{"compound": "Si", "space_group": "#227", "system": "ordered alloy formed by replacing 1 out of every 16 Si atoms with Al, Si15Al (F-43m), uncharged cell, stretched in the [111] direction with all other strains free to relax", "method": "r2SCAN", "spacing of the Si-Si neighbours stretched most by the load at 22.5% strain in tension [Å]": 3.073}